A sheet of Bi2TeI2 was studied in hybrid DFT (HSE06), where its calculated VBM–CBM gap equals 0.00 eV.